aqueous [Ti(C₆H₇O₇)(OH)(H₂O)₃]²⁺ ion, distorted octahedral, singlet, ligand bound by 1 alcohol O and 1 carboxyl O, protonated at carboxyl O ×3; ligand, in any protonation state: citrate / ωB97M-V/SMD//B3LYP-D4 with no outer waters / intrinsic atomic orbital (IAO) charge of the Ti atom: 1.52 e / intrinsic atomic orbital charge on the citrate ligand: 0.04 e / average net charge per water ligand from IAO population analysis: 0.22 e / IAO charge on the hydroxide ligand: -0.21 e / net atomic charge of the most positive H from IAO population analysis: 0.455 e
the second transition state in the aqueous cleavage of the Sc-O bond of Sc(OH)2(H2O)-OSc(OH)2(H2O) (a cluster model of Sc2O3) by H3PO4, 3 further explicit waters, etchant at 1 mol/L, a path on which the metal first binds the new group; at this point: Sc-O breaks / ωB97M-V/SMD//B3LYP-D4 / Wiberg bond index of the Sc–O bond to the leaving group: 0.07 / net atomic charge of the scandium centre from intrinsic atomic orbitals: 1.39 e / IAO-derived partial atomic charge on the O being displaced: -0.86 e
outdiffusion of nitrogen at the TaSi₂(101̄2) surface with Si termination, N areal density 1.0 nm⁻², from the energetically preferred site 2.15–4.3 Å below the surface to that in the top 2.15 Å / rev-vdW-DF2 (remark: not checked against measurements; rough, as the saddle is mainly a motion of other atoms; the saddle leads to a state with a displaced host atom) / zero-point vibrational energy (ZPVE) correction to the barrier height: -0.03 eV / prefactor of the rate constant at 300 °C: 7.8e+12 s⁻¹
Mo-Al compound Mo₃Al in #223, Clᵢ center, p(HCl) = p(H₂) = 1 bar, assuming no compound formation / r²SCAN+rVV10 on rescaled r²SCAN geometries (remark: not checked against measurements) / log10 of the equilibrium concentration of dissolved Cl in atoms per host atom at 100 °C: -103.6 / log10 of the equilibrium concentration of dissolved Cl in atoms per host atom at 400 °C: -59.8 / log10 of the equilibrium concentration of dissolved Cl in atoms per host atom at 800 °C: -39.4
gas-phase dissociative electron attachment e⁻ + As(NMe2) → As + NMe2⁻ / B2GP-PLYP-D3(BJ)//ωB97X-D3(BJ) (remark: not checked against measurements; a ground state's spin is unsure) / thermodynamic threshold energy at 0 K: 1.76 eV
isolated N⁰–Ni⁰ atom pair, lowest state identified, atoms colliding head-on, vs. initial relative kinetic energy / scalar-relativistic ωB97M-V (remark: not checked against measurements) / r_min(E = 1 eV): 1.280 Å / r_min(E = 3 eV): 1.217 Å / r_min(E = 10 eV): 1.088 Å / r_min(E = 30 eV): 0.919 Å / r_min(E = 100 eV): 0.710 Å / r_min(E = 300 eV): 0.538 Å
third transition state in the aqueous cleavage of the In-O bond of [In(OH)3-OSi(OH)3]⁻ (a cluster model of a silicate of In) by HF, 3 further explicit waters, etchant at 1 mol/L, a path on which the metal first binds the new group; at this point: In-O breaks / B3LYP-D4/C-PCM / In(central)–O(leaving) bond length: 3.312 Å / abs(ν_imag): 54 cm⁻¹
gas-phase ion-pair formation e⁻ + BH(NHMe)2 → B(NHMe)2⁺ + H⁻ + e⁻ / CCSD(T)//ωB97X-D3(BJ) (remark: not checked against measurements) / thermodynamic threshold energy at 0 K: 9.23 eV
α-cristobalite SiO₂(101) with a single-silanol density of 4.9 nm⁻², band of the bend of OH bonded to Si (mixed with the bend of CH bonded to two C and Hf; the higher in wavenumber of 2 such; one mode per cell) at the reacting site after the step O-H* + Hf(MeCp)2Me(OMe) → O-Hf(MeCp)2(OMe)* + CH4, simulation cell of 1.6 nm² / r²SCAN+rVV10 (remark: the product may have lower forms) / contribution of the assigned motion to the band: 40 %
Al₂O₃(0001) (α phase, clean surface), ordered monolayer of the sulfonic acid C10H5F17O3S (R-SO3H → RSO3* + H*, R = 1H,1H,2H,2H-perfluorodecyl, H* on a surface anion), Γ = 2.56 molecules nm⁻², 1/cell / BEEF-vdW on rev-vdW-DF2 geometries (remark: not checked against measurements) / reaction energy per molecule relative to the uncoated surface and gas-phase molecules (negative = favorable): -3.33 eV
Al(Me-amd)(CH3) adsorbed on Ru(10-15), Me-amd: N,N'-dimethylacetamidinate / r²SCAN+rVV10//rev-vdW-DF2 (remark: the same calculation in rev-vdW-DF2 missed its lab check; some starts fell apart, so it may be short-lived) / formation energy relative to Al(s), CH₄(g), NH₃(g) and H₂(g): 0.84 eV
hexagonal gallium(III) nitride, nearest-neighbor V_Ga–B_Ga pair, charge 0, spin 3/2, about C1 symmetry, nucleus: Ga with 4 N at 1.93 to 1.99 Å, 1.99 Å from the atom with the most spin / HSE (remark: the isotropic part lacks core polarization) / A_iso(⁶⁹Ga): -32.4 MHz / axial hyperfine coupling constant b of ⁶⁹Ga (with A∥ = a + 2b): -0.53 MHz
wurtzite zinc(II) oxide, nearest-neighbor Znᵢ–N_O pair, charge +2, spin 1/2, about C1 symmetry, nucleus: Zn with 3 O at 1.85 to 2.20 Å, 1 N at 1.97 Å and 2 Zn at 2.48 to 2.67 Å, 1.97 Å from the atom with the most spin / HSE (remark: the isotropic part lacks core polarization) / isotropic hyperfine coupling constant of ⁶⁷Zn: -22.4 MHz / ⁶⁷Zn dipolar hyperfine coupling T (A∥ = a_iso + 2T): -1.79 MHz
Al(C₂H₅)₂ adsorbed on the Al/Sc-terminated Al₃Sc(111) surface / optB88-vdW//rev-vdW-DF2 (remark: the same calculation in rev-vdW-DF2 missed its lab check) / energy of formation from Al(s), CH₄(g) and H₂(g): 1.52 eV
amorphous InGaZnO_x (In/Ga/Zn molar ratio 2/1/2), In atom (bonded to 5 O at 2.03 to 2.25 Å), quenched structure 1, no defects / HSE06 on r²SCAN geometries (remark: such values missed their lab check, which had only other elements; a learned potential made the glass) / ¹¹⁵In NMR quadrupolar coupling parameter C_Q: -251 MHz
elementary step CHNH₂* + * → NH₂* + CH* on Si-terminated NbSi₂(101̄2) / r²SCAN+rVV10//rev-vdW-DF2 (remark: not checked against measurements; the surface itself rearranges) / reaction energy for separately adsorbed reactants and products: -1.52 eV